Calculated properties

At the DFT-PBEsol level, Sr2SnTe3 (Immm, No. 71) shows a mean atomic volume of 34.7 Å^3/atom.
According to DFT-PBEsol, Ca2MgO3 (P-3m1) has a mean atomic volume of 12.1 Å^3/atom.